Simulation summary

Ti₂W₇ [P-3m1]; rev-vdW-DF2; DOS within ~0.4 eV of EF: 0.712 states/eV per atom
TaNbSi₃C₅ [P3m1]; DFT-PBEsol; DOS within ~0.4 eV of EF: 0.339 states/eV per atom